Simulation summary

Task: estimate the r2SCAN meta-GGA result for a technetium atom occupying a gallium lattice site in GaAs (net charge 0 e) (remark: such values missed their lab check, which had only other elements; one k-point can split like atoms by about 0.3 eV).
Answer: mean initial-state Ga 2p binding energy shift of 11 atoms at 4.0 Å from the defect centre, relative to the pristine crystal -0.05 eV

Q: What does HSE06 on r²SCAN geometries give for an O atom (bonded to 1 In, 1 Ga and 1 Zn at 1.91 to 2.13 Å) in amorphous In-Ga-Zn oxide (In:Ga:Zn = 2:3:1) (defect-free, quenched sample 3) (remark: such values missed their lab check; a learned potential made the glass)?
A: The ¹⁷O quadrupolar coupling constant C_Q is 4.32 MHz.